Calculated properties

With GGA-PBEsol, we obtain for Al$_2$NiTi [Fm$\bar{3}$m] (remark: doubtful) an arithmetic mean of the Voigt and Reuss shear moduli of 21.85 GPa, an E$_{Hill}$ of 62.11 GPa, an elastic constant C$_{11}$ of 149.1 GPa, an elastic constant C$_{12}$ of 123.0 GPa, an elastic constant C$_{44}$ of 30.89 GPa and a Poisson's ratio ν$_H$ in the Hill approximation of 0.421.